compound  space group  system  theory  result
NbAlC2  No. 156  -  PET-OMat-S (machine-learned potential)  elastic constant C44 105.1 GPa; Poisson's ratio (Hill average) 0.303; longitudinal speed of sound in a polycrystal 8.095 km/s; transverse speed of sound in a polycrystal 4.301 km/s; elastic Debye temperature 616.5 K
AuCd  No. 51  cell parameters taken from MgCd  AM05  density of states within about 0.4 eV of the Fermi level 0.305 states/eV per atom